the transition state for diffusion of H into the Mo/Si-terminated tetragonal MoSi2(110) surface, 1.9 H atoms/nm², between its most stable site on the surface and that up to 2.15 Å deep | rev-vdW-DF2 | wavenumber ν̃ of the lower of two localised H modes across the path in a static lattice 928 cm^-1 | frequency ν of the stiffer of the two H vibrations perpendicular to the diffusion path, host held fixed 1939 cm^-1
transition state for diffusion of H into the TiN(100) surface, 1.4 × 10¹⁴ H atoms/cm², between the preferred subsurface site in the top 2.15 Å and the preferred site 2.15–4.3 Å deep | rev-vdW-DF2 | wavenumber ν̃ of the lower of two localised H modes across the path in a static lattice 1746 cm^-1 | frequency ν of the stiffer of the two H vibrations perpendicular to the diffusion path, host held fixed 2696 cm^-1